LAK + Landauer transport predicts that interstitial-site C at the 64° asymmetric boundary joining (8 9̄ 1 12) and (3 2 5̄ 1̄8) grain surfaces in Ru (hcp) (site ranked 89 of 106 from the most stable by a learned potential, 0.8 solute atoms per nm²) (remark: the same calculation in r2SCAN missed its lab check on pure metals' clean boundaries) has a specific resistance added to the clean boundary's of 0.061 fΩ m², a specific resistance of 0.759 fΩ m², a mean electron reflection probability (incident from the (8 -9 1 12) grain) of 55.9 %, a mean electron reflection probability (incident from the (3 2 -5 -18) grain) of 57.7 % and a Landauer conductance per area of 0.7482 ×10¹⁵ S/m².